compound; space group; theory; formation energy [eV/atom]
Fe2NiGa; P4/mmm; PET-OMat-S (machine-learned potential); -0.17